Relaxed structures from a DFT study of a Ga vacancy near the interface of SiO2 on the polar faces of Al0.25Ga0.75N

They can include metastable forms and reference structures, such as a clean host or a free molecule. Learned potentials proposed many of the starting structures, and made any amorphous part.

A periodic cell (Al20Ga58H6N75O73Si33, charge -3), relaxed in HSE06:
265
Lattice="11.4786 0 0 -0.4415 11.4701 0 0.8757 -0.6175 24.9292" pbc="T T T"
N 2.262 8.842 0.419
N 8.461 7.188 0.483
N 4.586 11.059 0.571
N 9.366 4.157 0.653
N 6.208 4.888 0.726
N 3.264 5.707 0.691
N 0.126 6.439 0.672
N 5.395 7.926 0.668
N 1.836 0.4 0.841
N 0.998 3.384 0.83
N 10.724 9.566 0.814
N 7.747 10.322 0.813
N 10.334 1.136 0.902
N 7.184 1.901 0.85
N 4.093 2.687 0.941
Ga 10.269 7.716 1.237
Ga 4.056 9.294 1.22
Ga 3.696 0.838 1.329
Ga 11.12 4.693 1.331
Ga 7.996 5.408 1.251
Ga 1.885 7.026 1.261
Ga 7.184 8.516 1.315
Al 1.014 10.057 1.313
Ga 6.755 0.083 1.355
Ga 8.972 2.393 1.399
Ga 2.748 3.966 1.429
Al 4.981 6.169 1.371
Al 9.454 10.852 1.427
Al 0.556 1.644 1.462
Ga 5.865 3.164 1.498
N 7.987 5.445 3.217
N 1.927 6.994 3.207
N 10.235 7.709 3.176
N 7.119 8.483 3.238
N 4.073 9.224 3.178
N 1.066 9.969 3.188
N 6.73 0.088 3.283
N 3.681 0.842 3.264
N 0.576 1.637 3.299
N 8.922 2.41 3.324
N 2.764 3.989 3.345
N 11.123 4.682 3.258
N 4.962 6.213 3.258
N 9.396 10.804 3.271
N 5.859 3.203 3.396
Ga 10.279 1.119 3.911
Ga 0.983 3.421 3.946
Ga 9.348 4.21 3.913
Al 6.272 4.972 3.914
Al 3.21 5.747 3.912
Ga 0.125 6.481 3.86
Ga 8.482 7.224 3.886
Al 5.375 7.988 3.863
Al 2.34 8.746 3.928
Ga 10.753 9.506 3.919
Ga 7.628 10.276 3.914
Ga 4.521 11.01 3.909
Ga 1.896 0.293 3.96
Ga 7.161 1.871 3.959
Ga 4.067 2.633 3.956
N 2.521 8.568 5.723
N 1.913 0.483 5.802
N 10.247 1.126 5.83
N 6.276 4.961 5.8
N 3.193 5.693 5.801
N 0.141 6.438 5.814
N 8.46 7.2 5.819
N 5.42 8.008 5.757
N 10.551 9.466 5.754
N 7.533 10.321 5.848
N 7.138 1.842 5.887
N 4.095 2.646 5.883
N 0.929 3.472 5.861
N 9.386 4.211 5.851
N 4.546 11 5.856
Ga 3.612 0.809 6.443
Ga 0.571 1.602 6.412
Ga 8.931 2.394 6.432
Ga 2.73 3.922 6.435
Al 11.131 4.709 6.429
Al 1.9 6.993 6.366
Ga 10.265 7.758 6.39
Al 4.076 9.22 6.384
Ga 9.391 10.766 6.381
Al 6.692 0.084 6.451
Ga 5.844 3.188 6.476
Ga 8.021 5.454 6.495
Ga 4.952 6.247 6.465
Ga 7.153 8.502 6.454
N 6.684 0.111 8.349
N 11.117 4.671 8.319
N 1.877 6.931 8.291
N 10.195 7.722 8.343
N 4.141 9.214 8.315
N 9.331 10.796 8.326
N 3.623 0.884 8.428
N 0.554 1.612 8.365
N 8.909 2.395 8.355
N 5.811 3.227 8.439
N 2.76 3.902 8.385
N 7.087 8.472 8.428
N 7.971 5.428 8.452
N 5.008 6.231 8.473
Ga 2.328 8.751 8.786
N 0.979 10.08 8.809
Al 1.859 0.391 8.897
Ga 10.243 1.106 8.92
Al 4.069 2.67 8.928
Ga 0.066 6.471 8.893
Ga 10.642 9.511 8.89
Ga 7.575 10.283 8.947
Ga 7.147 1.9 8.995
Ga 0.97 3.396 8.995
Ga 9.357 4.167 9
Ga 3.221 5.677 9.001
Ga 4.497 11.006 8.97
Al 6.265 4.948 9.124
Ga 8.454 7.224 9.068
Al 5.374 7.996 9.103
N 10.23 1.125 10.839
N 4.051 2.691 10.793
N 11.586 6.497 10.823
N 2.341 8.669 10.817
N 1.865 0.441 10.894
N 7.205 1.899 10.94
N 0.94 3.33 10.948
N 9.381 4.108 10.925
N 10.618 9.529 10.937
Ga 0.984 10.032 10.87
N 7.588 10.299 10.874
N 3.159 5.709 11.01
N 8.471 7.22 11.016
N 4.455 10.984 10.983
N 6.271 4.927 11.1
Al 1.834 6.965 11.137
N 5.322 8.051 11.084
Ga 3.646 0.912 11.245
Ga 9.343 10.826 11.415
Ga 6.698 0.112 11.496
Al 0.482 1.562 11.499
Al 8.96 2.364 11.524
Ga 11.157 4.694 11.478
Ga 5.792 3.077 11.579
Ga 2.7 3.875 11.634
Ga 7.17 8.537 11.63
Ga 8.121 5.409 11.67
Ga 10.266 7.753 11.678
Al 3.907 9.257 11.663
Ga 4.93 6.227 11.773
O 11.669 1.065 13.139
O 5.287 2.178 13.131
O 9.235 2.162 13.232
H 2.758 3.754 13.164
O 11.382 5.155 13.224
H 10.48 7.824 13.2
O 3.103 9.286 13.242
O 6.874 -0.109 13.268
O 8.701 5.299 13.4
O 7.534 8.924 13.4
O 4.957 6.211 13.63
O 9.053 11.081 13.707
Si 10.257 1.121 13.905
Si 7.498 10.415 13.982
Si 10.105 5.265 14.177
Si 5.359 2.368 14.714
Si 3.187 9.222 14.844
O 6.455 3.561 14.959
Si 4.303 6.33 15.088
O 3.85 2.696 15.226
O 10.25 4.037 15.23
O 3.114 5.217 15.248
O 10.153 6.563 15.198
O 4.312 10.311 15.167
O 3.582 7.747 15.308
O 10.642 1.487 15.444
O 6.985 10.47 15.529
O 5.855 1.145 15.649
O 1.256 3.22 15.663
Si 2.785 3.742 15.822
O 1.853 9.516 15.766
Si 5.508 11.034 15.934
Si 11.159 2.949 15.962
O 7.913 5.527 16.072
Si 7.279 4.024 16.252
O 5.32 6.291 16.391
Si 9.07 6.657 16.368
O 8.687 8.238 16.599
O 10.922 9.692 16.716
O 8.323 2.922 16.802
Si 0.998 9.406 17.135
O 3.052 3.821 17.399
Si 9.486 9.391 17.421
O 6.195 4.122 17.465
O 5.213 10.678 17.476
O 10.803 3.027 17.561
O 8.583 10.709 17.742
Si 5.776 5.642 17.813
O 9.638 6.215 17.823
O 1.092 7.97 17.941
Si 9.275 2.923 18.119
O 1.51 10.559 18.185
O 7.077 6.236 18.632
Si 3.211 4.632 18.759
O 4.509 5.607 18.805
O 9.905 8.895 18.909
Si 5.526 -0.381 19.017
O 9.11 1.565 18.96
O 1.928 5.591 18.956
Si 8.611 5.757 18.99
Si 8.57 0.057 19.09
O 4.561 0.921 19.148
O 8.811 4.146 19.094
Si 1.469 7.104 19.281
O 7.009 0.089 19.413
Si 1.764 -0.36 19.706
O 3.417 3.449 19.823
O 4.573 9.768 19.835
O 2.146 1.196 19.909
O 2.714 7.863 19.969
Si 3.621 1.874 20.081
O 11.277 10.863 20.137
Si 10.056 9.826 20.231
O 11.709 6.881 20.328
O 9.062 6.467 20.357
O 8.766 10.767 20.372
Si 3.359 9.141 20.721
O 2.237 10.302 20.755
Si 10.326 7.12 21.128
O 10.216 8.715 21.364
O 4.337 1.907 21.515
O 5.75 -0.259 22.115
O 3.653 8.668 22.245
Si 5.223 1.159 22.617
O 10.169 6.482 22.636
O 6.152 8.631 23.144
O 5.343 4.196 23.201
O 1.565 7.306 23.204
O 10.194 1.926 23.336
O 8.758 4.09 23.339
O 11.468 4.268 23.254
O 2.75 4.718 23.301
O 6.423 1.941 23.368
O 7.411 6.271 23.379
O 8.171 -0.564 23.542
O 1.522 0.869 23.466
O 4.685 6.603 23.517
O 8.736 8.349 23.516
Si 2.683 8.389 23.549
O 1.991 9.874 23.609
Ga 5.989 10.361 23.552
O 10.299 10.373 23.588
O 4.087 0.672 23.729
Ga 7.001 3.721 23.731
Ga 1.18 5.568 23.674
Si 8.958 6.772 23.69
Si 10.189 3.464 23.774
Si 4.195 5.076 23.831
Si 6.148 7.233 23.833
Ga 11.258 0.605 23.877
Si 2.683 -0.058 24.027
Si 8.837 9.869 23.987
H 1.905 2.744 24.738
H 11.557 9.045 24.726
H 8.016 1.251 24.758
H 5.052 2.107 24.861

A periodic cell (Al20Ga58H6N75O73Si33, charge -3), relaxed in HSE06:
265
Lattice="11.4786 0 0 -0.4415 11.4701 0 0.8757 -0.6175 24.9292" pbc="T T T"
N 2.268 8.849 0.426
N 8.469 7.196 0.473
N 9.372 4.165 0.642
N 4.587 11.069 0.587
N 6.215 4.894 0.71
N 3.274 5.709 0.674
N 0.135 6.44 0.662
N 5.403 7.93 0.661
N 7.2 1.906 0.835
N 1.005 3.371 0.85
N 10.743 9.569 0.825
N 7.754 10.325 0.81
N 1.847 0.4 0.862
N 10.356 1.143 0.925
N 4.103 2.673 0.961
Ga 8.004 5.416 1.238
Ga 1.893 7.028 1.249
Ga 10.278 7.718 1.229
Ga 4.066 9.295 1.213
Ga 6.766 0.09 1.345
Ga 11.127 4.696 1.316
Ga 7.192 8.519 1.308
Al 1.028 10.062 1.341
Ga 3.691 0.831 1.376
Ga 8.982 2.402 1.389
Ga 2.761 3.972 1.407
Al 4.99 6.172 1.358
Al 9.463 10.852 1.419
Al 0.578 1.632 1.51
Ga 5.883 3.168 1.479
N 11.128 4.688 3.241
N 7.998 5.451 3.204
N 4.972 6.216 3.244
N 1.935 7 3.195
N 10.243 7.711 3.168
N 7.129 8.486 3.229
N 4.083 9.223 3.169
N 1.075 9.982 3.228
N 6.742 0.096 3.269
N 3.657 0.839 3.33
N 8.929 2.419 3.311
N 2.775 4.004 3.322
N 9.402 10.801 3.262
N 0.61 1.616 3.363
N 5.877 3.21 3.376
Ga 10.268 1.118 3.894
Ga 4.084 2.665 3.922
Ga 0.997 3.449 3.916
Ga 9.356 4.216 3.908
Al 6.285 4.979 3.904
Al 3.223 5.758 3.9
Ga 0.133 6.486 3.853
Ga 8.49 7.226 3.881
Al 5.388 7.988 3.855
Al 2.356 8.74 3.925
Ga 10.746 9.501 3.918
Ga 7.635 10.276 3.906
Ga 4.544 11.002 3.892
Ga 7.17 1.877 3.952
Ga 1.894 0.259 4.087
N 5.434 8.009 5.744
N 2.531 8.583 5.717
N 10.229 1.133 5.802
N 4.114 2.694 5.837
N 0.946 3.519 5.823
N 9.398 4.215 5.843
N 6.293 4.971 5.786
N 3.207 5.707 5.784
N 0.151 6.452 5.801
N 8.476 7.207 5.809
N 10.573 9.482 5.755
N 7.551 10.319 5.835
N 4.58 10.995 5.827
N 7.139 1.845 5.876
N 1.919 0.477 6.022
Al 6.721 0.08 6.449
Ga 3.759 0.884 6.382
Ga 0.493 1.729 6.363
Ga 8.925 2.403 6.439
Ga 2.744 3.949 6.436
Al 11.134 4.733 6.43
Al 1.911 7.002 6.362
Ga 10.278 7.77 6.392
Al 4.094 9.217 6.382
Ga 9.397 10.77 6.387
Ga 5.866 3.208 6.476
Ga 8.035 5.462 6.496
Ga 4.966 6.252 6.464
Ga 7.165 8.501 6.453
Al 1.842 0.237 8.069
N 6.692 0.1 8.335
N 3.637 0.857 8.341
N 0.544 1.589 8.298
N 11.133 4.647 8.312
N 1.888 6.912 8.273
N 10.205 7.705 8.334
N 4.152 9.202 8.296
N 9.341 10.788 8.321
N 8.918 2.381 8.353
N 5.807 3.213 8.425
N 2.766 3.883 8.37
N 7.978 5.415 8.446
N 7.098 8.464 8.417
N 5.015 6.221 8.461
N 0.992 10.067 8.743
Ga 2.343 8.727 8.791
Ga 10.267 1.093 8.938
Al 4.056 2.628 8.921
Ga 0.08 6.451 8.891
Ga 10.648 9.494 8.898
Ga 7.582 10.277 8.948
Ga 7.151 1.888 8.99
Ga 0.988 3.34 9.001
Ga 9.369 4.153 9.003
Ga 3.226 5.661 9.001
Ga 4.489 10.999 8.964
Al 6.267 4.934 9.123
Ga 8.463 7.213 9.066
Al 5.383 7.988 9.099
N 4.054 2.663 10.774
N 0.12 6.489 10.815
N 2.337 8.679 10.78
Ga 1.021 10.124 10.817
N 10.244 1.126 10.856
N 7.203 1.887 10.925
N 0.946 3.317 10.941
N 9.387 4.098 10.926
N 10.648 9.533 10.902
N 7.6 10.293 10.87
N 4.46 10.976 10.95
N 3.161 5.706 10.998
N 8.484 7.217 11.007
N 6.273 4.918 11.092
Al 1.842 6.976 11.133
N 5.33 8.041 11.07
N 1.873 0.405 11.219
Ga 3.61 0.884 11.26
Ga 9.363 10.819 11.399
Ga 6.691 0.1 11.483
Al 8.95 2.355 11.531
Ga 11.17 4.685 11.474
Al 0.502 1.553 11.568
Ga 5.786 3.061 11.564
Ga 2.71 3.853 11.617
Ga 7.177 8.53 11.626
Al 3.906 9.254 11.638
Ga 8.127 5.405 11.664
Ga 10.29 7.763 11.658
Ga 4.93 6.22 11.77
O 5.295 2.19 13.128
H 2.775 3.764 13.149
O 11.573 1.218 13.219
O 11.377 5.164 13.218
H 10.489 7.842 13.181
O 3.126 9.205 13.225
O 6.831 -0.15 13.254
O 9.1 2.158 13.255
O 8.695 5.311 13.397
O 7.539 8.911 13.396
O 4.935 6.203 13.629
O 9.016 11.094 13.732
Si 10.157 1.164 13.947
Si 7.474 10.403 13.977
Si 10.101 5.274 14.171
Si 5.344 2.373 14.71
Si 3.176 9.199 14.828
O 6.426 3.573 14.974
Si 4.285 6.318 15.089
O 3.83 2.69 15.217
O 10.244 4.047 15.224
O 3.09 5.209 15.249
O 10.142 6.57 15.196
O 4.267 10.324 15.151
O 3.581 7.739 15.335
O 10.537 1.504 15.5
O 6.946 10.452 15.522
O 5.841 1.145 15.639
O 1.233 3.2 15.678
O 1.832 9.495 15.74
Si 2.763 3.73 15.819
Si 5.474 11.032 15.916
Si 11.13 2.952 15.974
O 7.896 5.534 16.073
Si 7.261 4.032 16.259
O 5.305 6.27 16.391
Si 9.055 6.661 16.362
O 8.672 8.243 16.591
O 10.912 9.691 16.712
O 8.311 2.935 16.807
Si 0.99 9.401 17.117
O 3.045 3.813 17.397
Si 9.473 9.394 17.41
O 6.192 4.122 17.486
O 5.176 10.677 17.461
O 10.787 3.06 17.577
O 8.576 10.717 17.73
Si 5.76 5.641 17.819
O 9.618 6.222 17.822
O 1.085 7.971 17.935
Si 9.258 2.938 18.126
O 1.509 10.555 18.167
O 7.058 6.248 18.638
Si 3.196 4.628 18.754
O 4.492 5.606 18.81
O 1.913 5.588 18.949
O 9.884 8.895 18.9
Si 5.509 -0.38 19.001
O 9.092 1.574 18.96
Si 8.592 5.767 18.99
Si 8.558 0.063 19.076
O 4.554 0.928 19.148
O 8.789 4.157 19.105
Si 1.462 7.104 19.271
O 6.995 0.082 19.393
Si 1.753 -0.364 19.686
O 3.398 3.449 19.826
O 4.558 9.776 19.832
O 2.137 1.19 19.902
O 2.709 7.855 19.967
Si 3.608 1.874 20.077
O 11.263 10.868 20.11
Si 10.041 9.833 20.214
O 11.703 6.888 20.322
O 9.05 6.481 20.357
O 8.752 10.774 20.362
Si 3.345 9.141 20.712
O 2.212 10.291 20.745
Si 10.319 7.133 21.116
O 10.211 8.729 21.356
O 4.318 1.905 21.517
O 5.747 -0.251 22.119
O 3.646 8.678 22.241
Si 5.215 1.168 22.616
O 10.173 6.494 22.627
O 5.352 4.214 23.177
O 11.473 4.273 23.244
O 1.563 7.32 23.213
O 6.151 8.647 23.153
O 10.205 1.924 23.345
O 8.763 4.086 23.325
O 2.756 4.73 23.286
O 6.414 1.95 23.369
O 7.418 6.283 23.371
O 8.174 -0.553 23.547
O 1.537 0.884 23.487
O 4.689 6.617 23.511
Si 2.684 8.401 23.549
O 8.74 8.361 23.508
O 1.997 9.887 23.619
Ga 5.988 10.378 23.556
O 10.309 10.383 23.611
O 4.094 0.682 23.744
Ga 7.004 3.727 23.713
Ga 1.183 5.575 23.66
Si 8.964 6.785 23.68
Si 10.194 3.467 23.764
Si 4.202 5.087 23.812
Si 6.154 7.243 23.826
Ga 11.277 0.613 23.894
Si 2.695 -0.05 24.046
Si 8.842 9.878 23.986
H 8.034 1.253 24.743
H 11.593 9.05 24.736
H 1.898 2.693 24.758
H 5.06 2.056 24.879
